Computed values

interstitial fluorine in low-density amorphous InGaZnO4 (5.24 g/cm³), charge -1, as a fluoride ion, with F bonded to Zn at 2.04 Å, In at 2.20 Å
functional: DFT (r2SCAN)
remark: a learned potential made the glass
highest harmonic wavenumber of the defect's atoms, with the host held: 337 cm-1
Bader charge of that F: -0.80 e

an isolated pair of neutral Pd and W atoms, lowest electronic state found, classical scattering by the repulsive part of the potential, by centre-of-mass energy
functional: scalar-relativistic r2SCAN
remark: not checked against measurements
momentum-transfer cross section (at 100 eV): 4.90 Å²
momentum-transfer cross section (at 300 eV): 3.30 Å²
momentum-transfer cross section (at 1000 eV): 1.97 Å²
momentum-transfer cross section (at 3000 eV): 1.12 Å²

amorphous In-Ga-Zn-O (In:Ga:Zn = 5:1:6), O atom (bonded to 2 In and 2 Zn at 1.98 to 2.47 Å), defect-free, quenched sample 1
functional: r2SCAN with semicore states
remark: such values missed their lab check; a learned potential made the glass; the sign means little, as η is near 1
quadrupole coupling C_Q of ¹⁷O: -2.34 MHz

cleavage of the Si–Si bond in the Si cluster model Si(OH)3-SiH3 by aqueous F⁻, 1 further explicit water, etchant at 1 mol/L, associative path
functional: DLPNO-CCSD(T)/CBS//B3LYP-D4 plus ωB97M-V/SMD solvation
remark: this method missed its lab check; with so few waters the separated reactants lie too high, so the etchant seems too reactive
Gibbs energy barrier at 25 °C (largest rise from the reactants or any minimum reached first): 19.7 kJ/mol
log10 of the Eyring rate per bond in s⁻¹ (25 °C, 1 mol/L of etchant): 9.3

cubic BAs (space group F-43m), interstitial N, charge -1, no free-carrier scattering, 1e20 defects/cm³, 300 K, relaxation-time approximation
functional: r2SCAN + T-matrix and Boltzmann transport
remark: this method missed its lab check on dopants that give free carriers; rough, as an atom is too loosely held to be harmonic
phonon frequency (below which 50% of the heat is carried): 3.7 THz
phonon mean free path (below which 50% of the heat is carried): 280 nm

SiHOCH(CH2N(CH3)2)(CH3) adsorbed on Ni(111)
functional: rev-vdW-DF2
net Bader charge on the adsorbate: 0.50 e
work function change on adsorption (one adsorbate per 0.85 nm²): -1.44 eV
highest harmonic wavenumber of the adsorbate: 3031 cm-1

gas-phase reaction SnMe3(O2CH) → SnHMe3 + CO2
functional: ωB97M-V//PBE0-D3(BJ)
remark: not checked against measurements
activation enthalpy at 298 K (one step): 169.1 kJ/mol
Gibbs energy of activation at 298 K and 1 bar (one step): 170 kJ/mol
Gibbs energy of activation at 500 K and 1 bar (one step): 171 kJ/mol
Gibbs energy of activation at 700 K and 1 bar (one step): 172 kJ/mol

Ru(0001) (clean surface), (cyclopentadienyl)tris(dimethylamido)hafnium adsorbed on a full inhibitor layer of trimethylamine (bound by NMe3 → C3H8N* + ½ H2; 3.2 per nm²), less one molecule per cell,, 1.57 nm² cell
functional: r2SCAN+rVV10
remark: not checked against measurements
molecular adsorption energy (negative if bound): -1.07 eV

a 4-atom Sn cluster on Cu(111), unreacted with the surface
functional: RPBE
remark: the same calculation in r2SCAN+rVV10 missed its lab check; a larger cell may hold a lower, longer shape
energy of the heaped or upright form less the flat-lying form: 0.79 eV

P63mc ZnO containing 2.6×10²¹ cm⁻³ of Be_Zn substitutional defects (6.25% of Zn sites), periodic array of neutral dopants, at the undoped r2SCAN lattice, no spin-orbit coupling
functional: LAK on r2SCAN geometries
remark: the same calculation in HSE06 missed its lab check
theoretical change in the band gap on doping (between the host-like band edges): 0.105 eV

(2×1) reconstruction of clean Si(001), band of the torsion of BH2 bonded to Si (one mode per cell) at the reacting site after the step BH3(g) → BH2* + H* (at the two atoms of one dimer (bare Si and bare Si)), 2.4 nm² cell
functional: rev-vdW-DF2
remark: the product may have lower forms
harmonic wavenumber: 469 cm-1

amorphous In-Ga-Zn oxide (In:Ga:Zn = 2:2:1), In atom (neighbours O at 2.11, 2.15, 2.16, 2.18 and 2.18 Å; nearest metal Ga at 3.06 Å), defect-free, quenched sample 2
functional: HSE06 ΔSCF on r2SCAN geometries
remark: not checked against measurements; a learned potential made the glass
core-level In 3d binding-energy shift (relative to its element's mean in the defect-free film): 0.38 eV

gas-phase abstraction pathway from Al(CH3)3 + H to Al(CH2)(CH3)2 + H2
functional: ωB97M-V//ωB97X-D3(BJ)
remark: this method missed its lab check on activation energies
activation enthalpy at 298 K (from separated reactants, doublet path): 28.5 kJ/mol

a 2-atom Cu cluster on bare Ge(100), with buckled dimers (p(2×2)), lowest form found, unreacted with the surface
functional: rev-vdW-DF2
remark: the same calculation in r2SCAN+rVV10 missed its lab check; an atom lies within the surface
binding energy per atom against isolated adatoms (positive if bound): 0.39 eV
energy to detach one atom as an isolated adatom: 0.78 eV
energy per atom relative to the bulk metal: 0.62 eV
binding energy per atom against free atoms (positive if bound): 2.98 eV

bixbyite In2O3 (space group Ia-3, #206), In vacancy (V_In), on the In site with 6 O neighbours at a mean 2.18 Å, net spin 1 μB at charge -2 and 0 μB at charge -3, in a metastable form at charge -2
functional: DFT (r2SCAN)
remark: one charge is never the lowest (negative U); the host also self-traps holes; such values missed their lab check
emission width at 0 K (hole capture at charge -3): 0.32 eV

bare C54-TiSi2(001) vs. a-SiO2 (4.1 OH/nm²), initial uptake of tricarbonyl(trimethylenemethane)ruthenium after the inhibitor 3-hexyne (100 Pa; a layer with a one-molecule gap in each cell wherever it stays), precursor at 10 Pa
functional: transition-state theory on r2SCAN+rVV10 (no better than guessing on published processes)
remark: this method missed its lab check on sticking probabilities; first steps on ideal surfaces, not a film's selectivity; one patch of a glass that a learned potential made; the limits are for a further step that takes 1 s or no time; the reference surface relaxed to a lower form; the slab has a lower form; this approach missed its lab check on selectivity; uptake on TiSi2(001) is rough
lower limit of log10 of the uptake rate on TiSi2(001) over that on SiO2 (150 °C): 5.7
lower limit of log10 of the uptake rate on TiSi2(001) over that on SiO2 (250 °C): 2.0
lower limit of log10 of the uptake rate on TiSi2(001) over that on SiO2 (350 °C): -0.5
upper limit of log10 of the uptake rate on TiSi2(001) over that on SiO2 (150 °C): 7.6
upper limit of log10 of the uptake rate on TiSi2(001) over that on SiO2 (250 °C): 8.8
upper limit of log10 of the uptake rate on TiSi2(001) over that on SiO2 (350 °C): 10.3

zinc-blende GaAs, Pd substituting for Ga (Pd_Ga), charge -1, no free-carrier scattering, 1e20 defects/cm³
functional: r2SCAN + T-matrix and Boltzmann transport
remark: this method missed its lab check on dopants that give free carriers; the defect's scattering is probably a little low; rough, as its electronic state depends on the k-points; rough, as an atom is too loosely held to be harmonic; sensitive to a small gap between the defect's levels
reduction of the lattice thermal conductivity at 300 K: 55 %
added thermal resistivity at 300 K: 29 m K/kW

Al3Ti (space group I4/mmm, #139), Ti vacancy (V_Ti), D022 structure
functional: DFT (r2SCAN)
relaxation volume (256-site supercell): -2.4 Å³
distance from the vacant site to the nearest Al atom: 2.56 Å

ferroelectric o-phase (Pca21) HfO2 (001) layer between two grounded Nb (110) contacts, 8 cation planes thick, bcc Nb strained to fit the film, abrupt single-domain model, polarization counted from cubic fluorite, at the interface that the polarization points toward
functional: r2SCAN+rVV10
remark: not checked against measurements
areal density of contacts from the film's O to the electrode's Nb: 10.2 per nm²
shortest length of contacts from the film's O to the electrode's Nb: 2.10 Å
mean length of contacts from the film's O to the electrode's Nb: 2.20 Å
areal density of contacts from the film's Hf to the electrode's Nb: 31.8 per nm²
shortest length of contacts from the film's Hf to the electrode's Nb: 2.83 Å
mean length of contacts from the film's Hf to the electrode's Nb: 3.39 Å

the gas-phase insertion InF3 + SiH2 → In(SiH2F)F2
functional: ωB97M-V//ωB97X-D3(BJ)
reaction enthalpy at 298 K: -353.4 kJ/mol
Gibbs energy of reaction at 100 °C and 1 bar: -301.1 kJ/mol
Gibbs energy of reaction at 200 °C and 1 bar: -286.3 kJ/mol
Gibbs energy of reaction at 300 °C and 1 bar: -271.5 kJ/mol
Gibbs energy of reaction at 400 °C and 1 bar: -256.7 kJ/mol

amorphous In-Ga-O with In:Ga = 3:1, Ga atom (bonded to 5 O; 2.67 Å from the defect) at interstitial H (charge +1; as a hydroxyl; nearest metals In at 2.4 Å, Ga at 2.7 Å, In at 2.7 Å, In at 2.8 Å and In at 2.9 Å)
functional: HSE06 on r2SCAN geometries
remark: such values missed their lab check; a learned potential made the glass; the sign means little, as η is near 1
quadrupole coupling C_Q of ⁷¹Ga: -8.2 MHz

Pt(111) (clean surface), reaction MoCl5 → MoCl4* + Cl* at a full inhibitor layer of bis(dimethylamino)dimethylsilane (bound by SiMe2(NMe2)2 → SiC6H17N2* + ½ H2; 1.2 per nm²), 1.67 nm² cell, gas at 10 Pa
functional: transition-state theory on r2SCAN+rVV10
remark: not checked against measurements; the product can fall back, so it assumes a further step that takes 1 s; with estimated vibrations
log10 of the net rate per site in s⁻¹, ignoring competing reactions (250 °C): -0.5
log10 of the net rate per site in s⁻¹, ignoring competing reactions (400 °C): -0.2
log10 of the net rate per site in s⁻¹, ignoring competing reactions (550 °C): 0.0

SnO2(110) (rutile, fluorinated, initial terminal F: 4.7 nm⁻², initial bridging F: 4.7 nm⁻², HF adsorbed: 4.7 nm⁻²), reaction HF(g) → HF(surface, split or whole), 1.29 nm² cell
functional: r2SCAN+rVV10
remark: not checked against measurements; a rebuilt layer, which a real surface needn't reach; sensitive to the slab's thickness
mean reaction energy (from zero up to this coverage): -0.56 eV
mean reaction energy (from 3.1 per nm² up to this coverage): -0.54 eV

IrAl (space group Pm-3m), free-standing 0.96 nm diameter [100] nanowire, 16 atoms per repeat, as Al8Ir8
functional: DFT (r2SCAN)
density of states at the Fermi level: 0.376 states/(eV atom)

the reaction Co(iPr-dad)2(g) + Al(CH3CH(CH2)CH3)3(g) → CoAl(s) + 8 CH3CCH(g) + 4 HCN(g) + 23/2 H2(g), iPr-dad: 1,4-diisopropyl-1,4-diazabutadiene
functional: optB88-vdW//rev-vdW-DF2
remark: this method missed its lab check, putting depositions too far uphill
electronic reaction energy: 26.11 eV
reaction free energy with each gas at 1 bar (200 °C): 7.35 eV
reaction free energy with each gas at 1 bar (300 °C): 4.15 eV
reaction free energy with each gas at 1 bar (400 °C): 0.94 eV

Lu5Pt3 (space group P63/mcm, #193)
functional: DFT (r2SCAN)
lattice constant a: 8.274 Å
lattice constant c: 5.949 Å

SiO2 glass of ordinary density modelled by the bond-switching method, one CO2 molecule, at one cell's bottleneck, in a ring of 7 Si and 7 O atoms, centred 2.04 Å from the nearest atom of the undisturbed glass, closest contact C to O 2.38 Å
functional: transition-state theory on r2SCAN+rVV10
remark: not checked against measurements; the glass is a bond-switching model; uncertain by an order of magnitude or more; a real film may be far more permeable
log10 of the permeability in mol/(m s Pa) (that cell's, dilute gas, 200 °C): -26.0
log10 of the permeability in mol/(m s Pa) (that cell's, dilute gas, 400 °C): -22.9
log10 of the permeability in mol/(m s Pa) (that cell's, dilute gas, 900 °C): -19.7

freestanding (100)-oriented ZrO2 thin film 6 cation layers thick, cut from the ferroelectric orthorhombic Pca2_1 phase, polar axis c, 1×2 cell, bare, doped with 1 Ti for Zr per 51 Å² cell, dopants in the outermost cation layer
functional: LDA on r2SCAN+rVV10 geometries
remark: the same calculation in r2SCAN+rVV10 missed its lab check; includes the doped film's leaving its phase with the dopants in the middle
segregation energy from the film's middle (negative if favorable): -0.412 eV per Ti

the reaction Si2H6* → SiH3SiH2* + H* on Ru/Si-terminated CsCl-type RuSi(110)
functional: harmonic transition-state theory on optB88-vdW//rev-vdW-DF2
remark: the same calculation in rev-vdW-DF2 missed its lab check on barriers; it probably has a faster way to split
log10 of the reaction probability per collision from the gas (300 °C): 0.0

layered hexagonal (held flat) Al0.67Sc0.33N with La on 16.7% of the cation sites, clamped to the wurtzite phase's (0001) plane at +1% biaxial strain, one quasi-random Al24Sc16La8N48 cell
functional: DFT (r2SCAN)
remark: not checked against measurements
lattice constant a: 3.457 Å
lattice constant c: 4.809 Å

HCl on clean Ir(111), coverage 0.98 per nm², intact
functional: r2SCAN+rVV10
remark: at best metastable, as a reacted form is lower in r2SCAN+rVV10
shortest bond from adsorbate Cl to surface Ir: 2.63 Å
largest change in Cl-H bond length on adsorption: 0.014 Å

free pair of neutral iron and hafnium atoms, lowest electronic state found, relative to the separate atoms
functional: scalar-relativistic CCSD(T)
remark: not checked against measurements; lacks spin-orbit coupling, which matters here; less sure, as one determinant describes the pair poorly
interaction energy (1.1 Å apart): 67.91 eV
interaction energy (1.2 Å apart): 38.23 eV
interaction energy (1.3 Å apart): 20.50 eV
interaction energy (1.5 Å apart): 4.309 eV
interaction energy (1.8 Å apart): -1.442 eV